Simulation summary

We ran ωB97X-D3(BJ) on the reactant complex of the gas-phase protolysis W((CH3)3CN)2(N(CH3)2)2 + N2H4 → W((CH3)3CN)2(N(CH3)2)(NH2NH) + HN(CH3)2 (singlet) and found that its W–N distance (bond broken in the reaction) is 1.97 Å, its Mayer bond order of the reaction's scissile W–N bond is 1.03, its H–N distance (bond broken in the reaction) is 1.02 Å, its Mayer bond order of the reaction's scissile H–N bond is 0.96, its W–N distance (bond formed in the reaction) is 3.85 Å and its MBO(W–N) for the bond formed during the reaction is 0.04.